DFT results

NF3/Si(100) adsorption system, bare p(2×2) substrate with buckled dimers, adsorbed without dissociation, 0.85/nm²; r2SCAN+rVV10 (remark: at best metastable, as a reacted form is lower in r2SCAN+rVV10); net Bader charge of the adsorbate: -0.07 e; vacuum-level change caused by the adsorbate: -0.31 eV
ZnEt2 adsorbed on Ru(0001), with a full layer of H in fcc hollows, adsorbed without dissociation, 0.63/nm²; r2SCAN+rVV10; net Bader charge of the adsorbate: -0.01 e; adsorption-induced work function change: -0.08 eV
adsorbed TiCl4 on a fluorinated monoclinic HfO2 (-111) surface carrying 18.3 F atoms per nm², adsorbed without dissociation, 0.76/nm²; r2SCAN+rVV10 (remark: partly dissociated, with a bond stretched by over 18%; the surface is metastable, as it has a lower form; a bond of the surface opens); net Bader charge of the adsorbate: 0.13 e; vacuum-level change caused by the adsorbate: 0.24 eV
CH2CHCHC adsorbed on Mo(110); rev-vdW-DF2; net Bader charge of the adsorbate: -1.54 e; work-function difference between the surface with and without the adsorbate, one adsorbate per 1.12 nm²: -0.43 eV; ω_max of the adsorbate (harmonic): 3033 cm⁻¹
MoF6 adsorbed on an amorphous Al2O3 surface carrying 7.2 F per nm², adsorbed without dissociation, 0.90/nm²; r2SCAN+rVV10 (remark: one small patch, and a learned potential made the glass; the surface is metastable, as it has a lower form; at best metastable, as a reacted form is lower in r2SCAN+rVV10); net Bader charge of the adsorbate: -0.02 e; vacuum-level change caused by the adsorbate: -0.89 eV
CHNH2 adsorbed on Al-terminated RuAl(100); rev-vdW-DF2; net Bader charge of the adsorbate: -1.26 e; work-function difference between the surface with and without the adsorbate, one adsorbate per 1.07 nm²: -0.36 eV; ω_max of the adsorbate (harmonic): 3354 cm⁻¹
SiICH3(ads) on Si-terminated TiSi2(111), C54 phase; rev-vdW-DF2; net Bader charge of the adsorbate: -0.16 e; work-function difference between the surface with and without the adsorbate, one adsorbate per 1.36 nm²: -0.05 eV; ω_max of the adsorbate (harmonic): 3023 cm⁻¹
AlEt3 adsorbed on bare Ge(100), with buckled dimers (p(2×2)), coverage 0.78 per nm², intact; r2SCAN+rVV10 (remark: at best metastable, as a reacted form is lower in r2SCAN+rVV10); net Bader charge of the adsorbate: 0.06 e; vacuum-level change caused by the adsorbate: 0.00 eV
Rh(cyclo-CCHCHCHCH)(CO)2(ads) on Rh(111); rev-vdW-DF2 (remark: a ligand is bound by another atom than usual); net Bader charge of the adsorbate: -0.59 e; work-function difference between the surface with and without the adsorbate, one adsorbate per 1.57 nm²: -0.33 eV; ω_max of the adsorbate (harmonic): 3099 cm⁻¹
Ni(tmeda)Cl2 adsorbed on Ni/Si-terminated NiSi(111) precovered with 2.6 Si per nm², 1.54 nm² cell, tmeda: tetramethylethylenediamine; rev-vdW-DF2 (remark: an adsorbed state may be short-lived); net Bader charge of the adsorbate: -0.49 e; work function change upon adsorption, ΔΦ: -1.25 eV; ω_max of the adsorbate (harmonic): 3058 cm⁻¹
CO adsorbed on bare bixbyite-structured Y2O3(111), adsorbed without dissociation, 0.52/nm²; r2SCAN+rVV10; net Bader charge of the adsorbate: -0.08 e; vacuum-level change caused by the adsorbate: 0.02 eV
HBr on a Si0.5Ge0.5(100) slab with Si-bound OH and Ge-bound H on each dimer, on alternating sides of the row, adsorbed without dissociation, 0.82/nm²; r2SCAN+rVV10 (remark: one random arrangement of the alloy); net Bader charge of the adsorbate: -0.03 e; vacuum-level change caused by the adsorbate: 0.34 eV
NH adsorbed on the Al/Ni termination of NiAl(110); rev-vdW-DF2; net Bader charge of the adsorbate: -1.36 e; work-function difference between the surface with and without the adsorbate, one adsorbate per 0.94 nm²: -0.31 eV; ω_max of the adsorbate (harmonic): 3400 cm⁻¹
Co(CH3N(CH3)CH2CHN(CH3)CH3) bound to the mixed Al–Co termination of CoAl(110); rev-vdW-DF2; net Bader charge of the adsorbate: -0.31 e; work-function difference between the surface with and without the adsorbate, one adsorbate per 0.91 nm²: -2.14 eV; ω_max of the adsorbate (harmonic): 3042 cm⁻¹
Cl atom adsorbed on the clean W(110) surface, coverage of 0.88 nm⁻²; r2SCAN+rVV10; net Bader charge of the adsorbate: -0.63 e; adsorption-induced work function change: -0.14 eV; absolute value of the Hirshfeld magnetic moment on the adsorbate: 0.00 Bohr magnetons
Hf(NEtMe)4 adsorbed on α-quartz SiO2(0001) with 9.7 geminal silanols per nm², adsorbed without dissociation, 0.70/nm²; r2SCAN+rVV10 (remark: at best metastable, as a reacted form is lower in r2SCAN+rVV10); net Bader charge of the adsorbate: 0.03 e; vacuum-level change caused by the adsorbate: -0.17 eV